Calculated properties

According to hybrid DFT (HSE06), S substituting for As in InAs (indium arsenide) (Δμ<sub>i</sub> = 0 for all elements, relative to the elemental phases) (remark: not checked against measurements) has a midgap formation energy of -0.85 eV, a lowest-formation-energy charge state at midgap of 1 e and an E<sub>f</sub>(q = +1, E<sub>F</sub> = E<sub>VBM</sub>) of -1.07 eV.
At the r2SCAN with HSE06 band edges level, a Mg interstitial in trigonal yttrium oxyfluoride (Δμ<sub>i</sub> = 0 for all elements, relative to the elemental phases) (remark: a lower state may be missing; not checked against measurements) shows a midgap formation energy of 0.39 eV and a lowest-formation-energy charge state at midgap of 2 e.
According to hybrid DFT (HSE06), a Na interstitial in rhombohedral antimony(III) telluride (Δμ<sub>i</sub> = 0 for all elements, relative to the elemental phases) (remark: an unsure finite-size correction; a lower state may be missing; not checked against measurements) has a midgap formation energy of -0.73 eV, a lowest-formation-energy charge state at midgap of 1 e and an E<sub>f</sub>(q = +1, E<sub>F</sub> = E<sub>VBM</sub>) of -0.95 eV.
According to r2SCAN with HSE06 band edges, K on Zr's site in monoclinic ZrO2 [P21/c] (with the pure elements as reservoirs) (remark: not checked against measurements) has a midgap formation energy of 9.28 eV and a lowest-formation-energy charge state at midgap of -3 e.
According to rev-vdW-DF2 with HSE06 band edges, interstitial Ru in wurtzite GaN [P63mc] (with the pure elements as reservoirs) (remark: a lower state may be missing; not checked against measurements) has a midgap formation energy of 6.75 eV and a lowest-formation-energy charge state at midgap of 2 e.
At the r2SCAN+rVV10 with HSE06 band edges level, a Ru interstitial in AlSb (aluminum antimonide) (Δμ<sub>i</sub> = 0 for all elements, relative to the elemental phases) (remark: a lower state may be missing; not checked against measurements) shows a midgap formation energy of 1.86 eV and a lowest-formation-energy charge state at midgap of 0.00 e.
According to hybrid DFT (HSE06), Te substituting for As in GaAs (gallium arsenide) (Δμ<sub>i</sub> = 0 for all elements, relative to the elemental phases) (remark: not checked against measurements) has a midgap formation energy of 0.39 eV, a lowest-formation-energy charge state at midgap of 1 e and an E<sub>f</sub>(q = +1, E<sub>F</sub> = E<sub>VBM</sub>) of -0.29 eV.
According to r2SCAN with HSE06 band edges, an O interstitial in alpha-aluminium fluoride [R-3c] (Δμ<sub>i</sub> = 0 for all elements, relative to the elemental phases) (remark: a lower state may be missing; not checked against measurements) has a midgap formation energy of 3.03 eV and a lowest-formation-energy charge state at midgap of 0.00 e.
At the hybrid DFT (HSE06) level, a substitutional Ga impurity in Ge (germanium) (Δμ<sub>i</sub> = 0 for all elements, relative to the elemental phases) (remark: an unsure finite-size correction; not checked against measurements) shows a midgap formation energy of -0.10 eV, a lowest-formation-energy charge state at midgap of -1 e and an E<sub>f</sub>(q = -1, E<sub>F</sub> = E<sub>VBM</sub>) of 0.28 eV.
At the hybrid DFT (HSE06) level, C substituting for Ta in orthorhombic Ta<sub>3</sub>N<sub>5</sub> (tantalum(V) nitride) [Cmcm] (8f position, 6-fold N coordination at mean distance 2.09 Å, μ<sub>i</sub> set to the elemental phases) (remark: a hybrid suits this metal reservoir poorly; not checked against measurements) shows a midgap formation energy of 6.62 eV, a lowest-formation-energy charge state at midgap of -1 e, an E<sub>f</sub>(q = +3, E<sub>F</sub> = E<sub>VBM</sub>) of 3.72 eV and an E<sub>f</sub>(q = -1, E<sub>F</sub> = E<sub>VBM</sub>) of 7.76 eV.
According to hybrid DFT (HSE06), Gd substituting for Ga in CuAu-ordered AlAs<sub>2</sub>Ga (ordered structure, atoms exchanged with the bulk elements) (remark: the guest's 4f shell is frozen; not checked against measurements) has a midgap formation energy of -0.36 eV, a lowest-formation-energy charge state at midgap of 0.00 e and an E<sub>f</sub>(q = 0, E<sub>F</sub> = E<sub>VBM</sub>) of -0.36 eV.
At the rev-vdW-DF2 with HSE06 band edges level, a Si interstitial in orthorhombic AsGeSe [Pnna] (Δμ<sub>i</sub> = 0 for all elements, relative to the elemental phases) (remark: a lower state may be missing; the guest may have taken a host atom's site; not checked against measurements) shows a midgap formation energy of 1.76 eV and a lowest-formation-energy charge state at midgap of 0.00 e.
At the r2SCAN with HSE06 band edges level, P substituting for Si in 3C-silicon carbide [F-43m] (Δμ<sub>i</sub> = 0 for all elements, relative to the elemental phases) (remark: not checked against measurements) shows a midgap formation energy of 0.31 eV and a lowest-formation-energy charge state at midgap of 1 e.
According to hybrid DFT (HSE06), interstitial Mg in InAl7N8 [Cm] (an ordered alloy, with the pure elements as reservoirs) (remark: a lower state may be missing; not checked against measurements) has a midgap formation energy of 2.59 eV, a lowest-formation-energy charge state at midgap of 2 e and an E<sub>f</sub>(q = +2, E<sub>F</sub> = E<sub>VBM</sub>) of -1.96 eV.
According to r2SCAN with HSE06 band edges, an O interstitial in cubic C (carbon) [Fd-3m] (Δμ<sub>i</sub> = 0 for all elements, relative to the elemental phases) (remark: a lower state may be missing; not checked against measurements) has a midgap formation energy of 7.44 eV and a lowest-formation-energy charge state at midgap of 0.00 e.
At the r2SCAN with HSE06 band edges level, a Na interstitial in sinoite (disilicon dinitride oxide) (Δμ<sub>i</sub> = 0 for all elements, relative to the elemental phases) (remark: a lower state may be missing; not checked against measurements) shows a midgap formation energy of -0.62 eV and a lowest-formation-energy charge state at midgap of 1 e.
According to hybrid DFT (HSE06), In on Sr's site in cubic SrTiO3 [Pm-3m] (with the pure elements as reservoirs) (remark: not checked against measurements) has a midgap formation energy of 4.40 eV, a lowest-formation-energy charge state at midgap of 1 e, an E<sub>f</sub>(q = +1, E<sub>F</sub> = E<sub>VBM</sub>) of 2.73 eV and an E<sub>f</sub>(q = -1, E<sub>F</sub> = E<sub>VBM</sub>) of 8.49 eV.
At the hybrid DFT (HSE06) level, Cu substituting for Ge in zinc-blende GeSi (Δμ<sub>i</sub> = 0 for all elements, relative to the elemental phases) (remark: not checked against measurements) shows a midgap formation energy of 2.28 eV, a lowest-formation-energy charge state at midgap of -1 e, an E<sub>f</sub>(q = -1, E<sub>F</sub> = E<sub>VBM</sub>) of 2.83 eV and an E<sub>f</sub>(q = -2, E<sub>F</sub> = E<sub>VBM</sub>) of 3.48 eV.
According to rev-vdW-DF2 with HSE06 band edges, interstitial Mo in GeSi3 [P-4m2] (an ordered alloy, with the pure elements as reservoirs) (remark: a lower state may be missing; not checked against measurements) has a midgap formation energy of 2.49 eV and a lowest-formation-energy charge state at midgap of 0.00 e.
According to hybrid DFT (HSE06), Ca substituting for Hf in ferroelectric orthorhombic hafnia (Δμ<sub>i</sub> = 0 for all elements, relative to the elemental phases) (remark: a hybrid suits this metal reservoir poorly; not checked against measurements) has a midgap formation energy of 3.16 eV, a lowest-formation-energy charge state at midgap of -2 e, an E<sub>f</sub>(q = 0, E<sub>F</sub> = E<sub>VBM</sub>) of 7.02 eV and an E<sub>f</sub>(q = -2, E<sub>F</sub> = E<sub>VBM</sub>) of 9.23 eV.
According to rev-vdW-DF2 with HSE06 band edges, Si on O's site in Dy2O3 [Ia-3] (with the pure elements as reservoirs) (remark: an unsure finite-size correction; the guest's 4f shell is frozen; not checked against measurements) has a midgap formation energy of 6.46 eV and a lowest-formation-energy charge state at midgap of 4 e.
At the r2SCAN with HSE06 band edges level, Cr substituting for Li in ferroelectric lithium niobate [R3c] (Δμ<sub>i</sub> = 0 for all elements, relative to the elemental phases) (remark: not checked against measurements) shows a midgap formation energy of -1.50 eV and a lowest-formation-energy charge state at midgap of 2 e.
According to r2SCAN with HSE06 band edges, a Li interstitial in MgO (magnesium oxide) (Δμ<sub>i</sub> = 0 for all elements, relative to the elemental phases) (remark: a lower state may be missing; not checked against measurements) has a midgap formation energy of 1.95 eV and a lowest-formation-energy charge state at midgap of 1 e.
At the hybrid DFT (HSE06) level, Mg substituting for Ge in cristobalite-like germanium diselenide [I-42d] (Δμ<sub>i</sub> = 0 for all elements, relative to the elemental phases) (remark: not checked against measurements) shows a midgap formation energy of -0.48 eV, a lowest-formation-energy charge state at midgap of -2 e, an E<sub>f</sub>(q = 0, E<sub>F</sub> = E<sub>VBM</sub>) of -0.18 eV and an E<sub>f</sub>(q = -2, E<sub>F</sub> = E<sub>VBM</sub>) of 1.99 eV.
According to hybrid DFT (HSE06), Mn substituting for Al in AlAs (aluminum arsenide) (Δμ<sub>i</sub> = 0 for all elements, relative to the elemental phases) (remark: a hybrid suits this metal reservoir poorly; not checked against measurements) has a midgap formation energy of 0.41 eV, a lowest-formation-energy charge state at midgap of -1 e, an E<sub>f</sub>(q = +1, E<sub>F</sub> = E<sub>VBM</sub>) of 0.94 eV, an E<sub>f</sub>(q = 0, E<sub>F</sub> = E<sub>VBM</sub>) of 0.98 eV and an E<sub>f</sub>(q = -1, E<sub>F</sub> = E<sub>VBM</sub>) of 1.46 eV.
According to r2SCAN with HSE06 band edges, Rh substituting for In in rhombohedral ZnInGaO<sub>4</sub> (indium gallium zinc oxide) [R3m] (Δμ<sub>i</sub> = 0 for all elements, relative to the elemental phases) (remark: not checked against measurements) has a midgap formation energy of 2.51 eV and a lowest-formation-energy charge state at midgap of 0.00 e.
At the hybrid DFT (HSE06) level, Ti substituting for Cd in hawleyite (cadmium sulphide) (Δμ<sub>i</sub> = 0 for all elements, relative to the elemental phases) (remark: a hybrid suits this metal reservoir poorly; not checked against measurements) shows a midgap formation energy of -1.75 eV, a lowest-formation-energy charge state at midgap of 1 e, an E<sub>f</sub>(q = +2, E<sub>F</sub> = E<sub>VBM</sub>) of -3.65 eV, an E<sub>f</sub>(q = +1, E<sub>F</sub> = E<sub>VBM</sub>) of -2.80 eV and an E<sub>f</sub>(q = 0, E<sub>F</sub> = E<sub>VBM</sub>) of -0.90 eV.
According to hybrid DFT (HSE06), a Si interstitial in alpha-quartz germania [P3<sub>1</sub>21] (Δμ<sub>i</sub> = 0 for all elements, relative to the elemental phases) (remark: a lower state may be missing; the guest may have taken a host atom's site; not checked against measurements) has a midgap formation energy of -1.24 eV, a lowest-formation-energy charge state at midgap of 2 e, an E<sub>f</sub>(q = +4, E<sub>F</sub> = E<sub>VBM</sub>) of -10.48 eV and an E<sub>f</sub>(q = +2, E<sub>F</sub> = E<sub>VBM</sub>) of -7.09 eV.
At the r2SCAN with HSE06 band edges level, Sb on Y's site in YAl3N4 [Cm] (an ordered alloy, with the pure elements as reservoirs) (remark: not checked against measurements) shows a midgap formation energy of 3.43 eV and a lowest-formation-energy charge state at midgap of 2 e.
At the hybrid DFT (HSE06) level, an O interstitial in zinc-blende boron arsenide (Δμ<sub>i</sub> = 0 for all elements, relative to the elemental phases) (remark: a lower state may be missing; not checked against measurements) shows a midgap formation energy of -0.06 eV, a lowest-formation-energy charge state at midgap of 0.00 e and an E<sub>f</sub>(q = 0, E<sub>F</sub> = E<sub>VBM</sub>) of -0.06 eV.
According to rev-vdW-DF2 with HSE06 band edges, a H interstitial in A-lanthana (Δμ<sub>i</sub> = 0 for all elements, relative to the elemental phases) (remark: a lower state may be missing; not checked against measurements) has a midgap formation energy of 0.36 eV and a lowest-formation-energy charge state at midgap of 1 e.
According to hybrid DFT (HSE06), Sn substituting for Ga in beta-gallium(III) oxide (4i Wyckoff site, 6 O neighbours, mean distance 2.00 Å, chemical potentials set to the elemental phases) (remark: not checked against measurements) has a midgap formation energy of 0.26 eV, a lowest-formation-energy charge state at midgap of 1 e and an E<sub>f</sub>(q = +1, E<sub>F</sub> = E<sub>VBM</sub>) of -1.85 eV.